Computed values

[HSE06 on r²SCAN geometries] amorphous Ga-Zn mixed oxide with a molar Ga-to-Zn ratio of 5:1, Ga atom (bonded to 4 O; 2.85 Å from the defect) at an O vacancy (charge 0; the missing O was bonded to 3 Ga; nearest metals Ga at 1.6 Å, Ga at 1.6 Å, Ga at 2.9 Å, Zn at 3.7 Å and Ga at 3.7 Å) (remark: such values missed their lab check; a learned potential made the glass): ⁷¹Ga C_Q = 28.5 MHz
[r2SCAN] amorphous In-Ga oxide (In:Ga = 1:5), Ga atom (bonded to 4 O; to 5 O without the defect; 3.75 Å from the defect) at interstitial H (charge -1; as a hydroxyl; nearest metals Ga at 2.2 Å, Ga at 2.3 Å, In at 2.7 Å, Ga at 3.3 Å and Ga at 3.6 Å) (remark: such values missed their lab check; a learned potential made the glass; the structure isn't a minimum in HSE06; it may ionize in a larger cell; metals trap two of the electrons, and in HSE06 such forms are almost never as stable as charge +1): ⁷¹Ga C_Q = 19.2 MHz, η (EFG) = 0.77
[r2SCAN] amorphous Ga-Zn oxide (Ga:Zn = 2:1), Ga atom (bonded to 4 O; 2.81 Å from the defect) at an O vacancy (charge 0; the missing O was bonded to 3 Ga; nearest metals Ga at 1.4 Å, Ga at 1.5 Å, Ga at 2.8 Å, Ga at 3.4 Å and Ga at 3.6 Å) (remark: such values missed their lab check; a learned potential made the glass; includes a lasting rearrangement of the glass): ⁷¹Ga C_Q = 16.9 MHz, η (EFG) = 0.51
[r²SCAN with semicore states] amorphous In-Ga oxide (In:Ga = 1:2), Ga atom (bonded to 4 O at 1.83 to 1.95 Å), defect-free, quenched sample 3 (remark: such values missed their lab check; a learned potential made the glass): ⁷¹Ga C_Q = 24.7 MHz